Ti substituting for Al at the Σ5 (210)[001] symmetric tilt grain boundary in L12 Al3Sc (one solute atom per 1.12 nm²) was studied in DFT-r2SCAN (remark: not checked against measurements), where its solute segregation energy to the energetically preferred site from a substitutional site in bulk Al3Sc (negative if bound) equals -0.51 eV. Si substituting for Sc at the coincidence interface of Al3Sc(111) with Ti-terminated TiN(111) (substituting for Sc 1.3 Å from the interface plane, one solute atom per 0.87 nm², matched at 1:4 surface cells, rotated by 0°, TiN strained by -3.4% and -3.4%) was studied in DFT-r2SCAN (remark: not checked against measurements; an idealized interface, with no sites tried inside the TiN), where its E_seg relative to a substitutional site in bulk Al3Sc (negative if bound) equals -1.90 eV.